{"compound": "V₂O₅", "space_group": "P1̄, no. 2", "method": "r2SCAN", "effective electron mass at 23° to the [11̄0] direction [m₀]": 1.9, "electron m* at 20° relative to the a–b plane normal [m₀]": 2.6, "effective electron mass at 14° to the [110] direction [m₀]": 8.3}
{"compound": "La4BiSe2S", "space_group": "Imma", "method": "r2SCAN+rVV10", "wavelength at the reflectance minimum [nm]": 670, "reflectance R(λ_dip) [%]": 17}
{"compound": "BiSF", "space_group": "P6₃/mmc, no. 194", "method": "r2SCAN", "E above hull [meV per atom]": 37, "E_coh [eV atom⁻¹]": 3.40, "volumetric mass density [g/cm³]": 6.63, "formation energy per atom including spin-orbit coupling [eV atom⁻¹]": -1.213}
{"compound": "Ca₂MgNi₄P₃", "space_group": "P4̄m2, no. 115", "method": "r2SCAN", "optical absorption per unit volume of a small spherical particle in water between 400 and 700 nm [μm²/μm³]": 25, "optical absorption per unit volume of a small spherical particle in water between 700 and 1350 nm [μm²/μm³]": 7.8}
{"compound": "Fr2CaZn3F12", "space_group": "R-3m", "method": "r2SCAN", "plasma frequency ωp [eV]": 1.22, "Fermi-surface rms average of vF [×10⁵ m/s]": 1.83, "ρλ [×10⁻¹⁶ Ω m²]": 65.3, "plasma frequency along the direction where it is lowest [eV]": 0.40, "max. plasma freq. [eV]": 1.47, "resistivity–mean free path product along the best axis [×10⁻¹⁶ Ω m²]": 45.8}
{"compound": "Li4MnAlO6", "space_group": "C2", "method": "r2SCAN+U", "ρ × λ (worst axis) [×10⁻¹⁶ Ω m²]": 69.7, "spin polarization of the current [%]": 100}
{"compound": "La₂CuPtO₆", "space_group": "C2/m, no. 12", "method": "r2SCAN+U", "magnitude of e²qQ/h at the Cu site [MHz]": 97.4, "highest zero-field quadrupole resonance frequency of the Cu nuclei [MHz]": 48.7}
{"compound": "Ag₃Sc₂SnSe₆", "space_group": "C2/m, no. 12", "method": "r2SCAN", "electric field gradient (EFG) Vzz at scandium nuclei [×10²¹ V/m²]": 0.30, "Sc quadrupolar asymmetry parameter ηQ": 0.52, "magnitude of e²qQ/h at the Sc site [MHz]": 1.61, "highest zero-field quadrupole resonance frequency of the Sc nuclei [MHz]": 0.335, "electric field gradient (EFG) Vzz at tin nuclei [×10²¹ V/m²]": -0.35, "Sn quadrupolar asymmetry parameter ηQ": 0.82}
{"compound": "AuBiSb", "space_group": "C2", "method": "r2SCAN+rVV10", "V/N [A^3/atom]": 28}
{"compound": "CsCl-type CaO", "method": "r2SCAN", "mean Ca Bader volume [Å^3]": 10.9, "mean O Bader volume [Å^3]": 13.5}
{"compound": "Gd₃ONS₂", "space_group": "C2/m, no. 12", "method": "r2SCAN", "E above hull [meV per atom]": 5, "E_coh [eV atom⁻¹]": 6.27, "volumetric mass density [g/cm³]": 6.68}
{"compound": "KGeWO₅", "space_group": "C2/c, no. 15", "method": "r2SCAN+U", "calculated electronic band gap [eV]": 1.2}
{"compound": "Ca₂Au₃In", "space_group": "Imm2, no. 44", "method": "r2SCAN", "real part of the dielectric function at 633 nm": -6.7, "imaginary dielectric function ε2(633 nm)": 8.5}
{"compound": "V₂O₃(OH)", "space_group": "Pm, no. 6", "method": "r2SCAN+U", "average V Bader charge [e]": 2.10, "average O Bader charge [e]": -1.20, "average H Bader charge [e]": 0.60}
{"compound": "Sr₂YPt₄Ga₃", "space_group": "P4̄m2, no. 115", "method": "r2SCAN", "reflectivity at 450 nm [%]": 47, "reflectivity at 550 nm [%]": 46, "reflectivity at 633 nm [%]": 54, "reflectivity at 650 nm [%]": 56}
{"compound": "TaVW₆", "space_group": "P4/mmm, no. 123", "method": "r2SCAN", "optical absorption per unit volume of a small spherical particle in water between 400 and 700 nm [μm²/μm³]": 12, "optical absorption per unit volume of a small spherical particle in water between 700 and 1350 nm [μm²/μm³]": 4.4}